hexagonal barium copper germanide (BaCuGe) (P63/mmc, no. 194) / r2SCAN meta-GGA / intermediate principal plasma energy normalized to the largest: 1
monoclinic IrI4F2 (C2/m, no. 12), without spin polarization / rev-vdW-DF2 / V/N: 27 A^3/atom
rhombohedral In3Sn4P3S4 (R3m, no. 160) / HSE06 hybrid DFT / calculated smallest direct gap: 0.74 eV / calculated E_gap with SO coupling: 0.69 eV
tetragonal lithium zinc gallium phosphide (Li2Zn2Ga3P5) (I-4m2, no. 119) / r2SCAN+rVV10 / V/N: 18 A^3/atom
rhombohedral Th2GeP (R-3m, no. 166) / DFT (PBEsol) / crystallographic density D_x: 9.11 g/cm3 / N(E_F): 0.51 per eV per atom
orthorhombic cesium gallium tungsten oxide (Cs3GaWO6) (Cmc21, no. 36) / HSE06 hybrid DFT / calculated band gap E_g: 4.9 eV
monoclinic ordered Sr0.5Ca0.5Se0.5S1.5 (C2, no. 5) / HSE06+D3 / net magnetic moment μ: 0.0 Bohr magnetons per atom
tetragonal niobium oxynitride (NbON) (I41md, no. 109) / r2SCAN meta-GGA / net magnetic moment μ: 0.0 Bohr magnetons per atom